DFT results

Task: estimate the HSE06@PBE result for a nanosheet of Ga₂TeSe (#156) (2 layers thick) (remark: doubtful).
Answer: E_vac − E_CBM 3.60 eV

Q: What does r²SCAN give for the InVO₃ (001) surface (#62) (slab thickness = 10.4 Å) (remark: doubtful: it includes the strain energy of another functional's geometry)?
A: The surface formation energy is 1.31 J/m^2.

Q: What does GGA-PBEsol give for TiRuAgAl (F-43m) (remark: doubtful: it includes the strain energy of another functional's geometry)?
A: The formation enthalpy is -0.32 eV per atom.

Task: estimate the GGA-PBEsol result for the L12 AuPd₃ (111) surface (#221) (slab thickness = 11.3 Å) (remark: doubtful).
Answer: electronic density of states near the Fermi level (within about 0.2 eV) 1.463 states/eV per atom